a-InGaZnO₄, Zn atom (bonded to 4 O at 1.94 to 2.02 Å), non-defective cell, melt-quench realization 5 by r²SCAN (remark: such values missed their lab check; a learned potential made the glass; the sign means little, as η is near 1) => C_Q(⁶⁷Zn) -18.2 MHz, ηQ 0.98